Computed values

| formula | system | functional | remark | relative energy of the singlet (triplet taken as zero) [kJ/mol] |
|---|---|---|---|---|
| gaseous Ni(N(CH3)2)(acac) | acac: acetylacetonate | ωB97M-V//ωB97X-D3(BJ) | the singlet is spin-contaminated, so the true gap may be twice this | 32.3 |